DFT results

- C at the Σ17 (530)[001] symmetric tilt grain boundary in bcc W, 1.14 solute atoms per nm²: RPBE (remark: the same calculation in r2SCAN missed its lab check) minimum segregation energy over all sites, relative to the most stable bulk W site (negative if bound) -2.51 eV